Computed values

r2SCAN+D3(BJ)-ATM run on trigonal Mg5ZnO6 (P-3m1, #164), mercury replacing zinc (Hg_Zn), 1 of 4 replaced finished: calculated largest energy gap near the Fermi level = 2.973 eV, calculated energy of the lowest unoccupied state relative to the highest occupied state = 2.973 eV
SevenNet-0 (machine-learned potential) run on monoclinic Bi2SSeTe (C2/m, #12) (remark: doubtful: it includes the strain energy of another functional's geometry) finished: formation energy from the elements = -0.35 eV atom⁻¹
r2SCAN+D4 run on (110) orthorhombic KLiO surface (Cmce, #64), d_slab = 12.8 Å finished: IP = 2.91 eV
GGA-PBEsol run on tetragonal DyFeSi (P4/nmm, #129) finished: mean atomic volume = 16.9 Å3/atom
LDA run on Sc3AlN4 (P2/m), Si substituting for Al, 1 in 4 finished: calculated largest energy gap near the Fermi level = 0.277 eV, calculated energy of the lowest unoccupied state relative to the highest occupied state = 0.000 eV
r²SCAN run on orthorhombic Mo2Pd10Cu3Ag (Amm2, #38) finished: electronic density of states near the Fermi level (within about 0.4 eV) = 0.715 states/eV per atom, mixing energy relative to MoPd5Ag2 and MoPd5Cu2 in the I4/mmm structure = 17.42 meV per atom
vdW-DF2 run on BaAl2S4 (Cccm) finished: mean atomic volume = 27.5 Å3/atom
r²SCAN run on PdAu3Ag5Sn3 (P3m1), Pt substituting for Pd, 1 in 4 finished: electronic density of states near the Fermi level (within about 0.4 eV) = 0.323 states/eV per atom
HSE run on cubic Pd7Sn (Fm-3m, #225), arsenic replacing tin (As_Sn), 1 of 4 replaced (remark: doubtful: it includes the strain energy of another functional's geometry) finished: ΔE_sub = 1.17 eV
HSE run on (001) orthorhombic TiNb5Mo6 surface (Immm, #71), d_slab = 20.3 Å finished: electronic density of states near the Fermi level (within about 0.2 eV) = 0.724 states/eV per atom
r²SCAN run on (001) orthorhombic MgSc3In surface (Cmcm, #63), d_slab = 7.0 Å finished: mean nearest-neighbour distance = 3.025 angstrom, slab thickness d between the centres of the outermost atoms = 5.010 angstrom, shortest interatomic distance d_min = 2.978 angstrom
GGA-PBEsol run on Nb4Ru5Ir (P-1) finished: electronic density of states near the Fermi level (within about 0.4 eV) = 0.709 states/eV per atom
SevenNet-0 (machine-learned potential) run on monoclinic V9Ir (C2/m, #12) finished: formation energy from the elements = -0.20 eV atom⁻¹
HSE run on (101) tetragonal Ra2TeF2 surface (I4/mmm, #139), d_slab = 8.5 Å finished: IP = 2.90 eV
r²SCAN run on (11-20) trigonal ZrNb3CN3 surface (P3m1, #156), d_slab = 6.1 Å finished: work function = 3.86 eV
MACE-MPA-0 (machine-learned potential) run on monoclinic Y3Zn4Ga4 (C2/m, #12), neutral oxygen interstitial (O_i), 33-atom supercell, referenced to the pure elements finished: defect formation enthalpy ΔHf = -3.77 eV
GGA-PBEsol run on Au3TaSeS3 (R3m) (remark: doubtful) finished: mean electronic dielectric constant ε∞ = 7.749, directionally averaged long-wavelength refractive index = 2.784
HISS run on orthorhombic Ga3N2P (Cmc21, #36) finished: calculated band gap Eg = 3.57 eV
LDA run on rhombohedral Ge2Bi2STe4 (R3m, #160), neutral bismuth-on-germanium antisite defect (Bi_Ge) (next to 3 S), 36-atom supercell, referenced to the pure elements (remark: doubtful: it includes the strain energy of another functional's geometry) finished: defect formation enthalpy ΔHf = -0.30 eV
r2SCAN+D3(BJ) run on trigonal Ca3Au2Zn2Sb4 (P-3m1, #164), neutral calcium vacancy defect (v_Ca) (12-fold site), 44-atom supercell, referenced to the pure elements (remark: doubtful) finished: defect formation enthalpy ΔHf = 3.21 eV
r²SCAN run on orthorhombic Ba2CrF6 (Cmce, #64) finished: formation energy from the elements = -3.72 eV atom⁻¹
LDA run on SrAu2Ag2 (I4/mmm), Pd substituting for Ag, 1 in 10 finished: electronic density of states near the Fermi level (within about 0.4 eV) = 0.323 states/eV per atom
MACE-MPA-0 (machine-learned potential) run on monoclinic La2Co2Pb3GeSi2 (C2, #5) finished: compression modulus = 72 GPa
r²SCAN run on Ru2CoAl3 (I4/mmm), Fe substituting for Co, 25% Fe finished: near-EF spin polarization = -12.61 %, net spin magnetization integrated over the cell = 3.189 μ_B, highest spin moment of any atom = 2.847 μ_B
HSEsol run on monoclinic Sn2Ge2S3Se5 (Pm, #6), two-dimensional (2D) nanosheet, 3-layer stack finished: calculated band gap Eg = 0.98 eV
PET-MAD-S 1.6 (machine-learned potential) run on trigonal Ca3Cu2Zn2Sb4 (P-3m1, #164), neutral copper vacancy defect (v_Cu), 44-atom supercell, referenced to the pure elements finished: defect formation enthalpy ΔHf = 0.22 eV
HSE run on trigonal RuRhCo (P3m1, #156), manganese replacing rhodium (Mn_Rh), 1 of 9 replaced (remark: doubtful: the cells may be in different spin or electronic states, so their differences needn't come from the stated change) finished: electronic density of states near the Fermi level (within about 0.4 eV) = 0.675 states/eV per atom, near-EF spin polarization = -6.93 %, net spin magnetization integrated over the cell = 31.64 μ_B
vdW-DF2 run on orthorhombic VRuPtNi (Pmmm, #47), titanium replacing vanadium (Ti_V), 1 of 8 replaced finished: electronic density of states near the Fermi level (within about 0.4 eV) = 0.955 states/eV per atom
LDA run on gupeiite (Fe3Si), cadmium replacing iron (Cd_Fe) (next to 8 Fe), 1 of 24 replaced (remark: doubtful) finished: net spin magnetization integrated over the cell = 34.43 μ_B
SG4 run on trigonal Ba3AsPS8 (P3m1, #156) finished: calculated band gap Eg = 1.35 eV
GGA-PBEsol run on monoclinic Ca4Sn8Bi5Sb3 (Cm, #8) finished: mixing energy relative to CaSn2Bi2 and CaSn2Sb2 in the Cmcm structure = -2.258 meV per atom
GGA-PBEsol run on trigonal GaB3N3P (P3m1, #156), sulfur replacing nitrogen (S_N) (next to 1 B), x_S = 8.33% finished: calculated largest energy gap near the Fermi level = 0.580 eV, calculated energy of the lowest unoccupied state relative to the highest occupied state = 0.000 eV